Simulation summary

formula & symmetry & method & formation energy per atom [eV/atom] \\
\hline
tetragonal Ga4Pt3Sr & P4/mmm & DFT-PBEsol & -0.71 \\
rhombohedral ordered In0.4Ga0.6Sb & R3m & DFT-PBEsol & -0.08 \\